Crystal, Space group, Case, Theory, Remark, Substitution energy [eV]
CrPd12Sn3, P4/mmm, "In substituting for Sn (site 1 of 2), 1 in 6", r2SCAN+rVV10, doubtful: it includes the strain energy of another functional's geometry, 0.07
BaAgSb, "P63/mmc, #194", "Cd(Ag), 1 of 8 replaced", r²SCAN, -, 0.60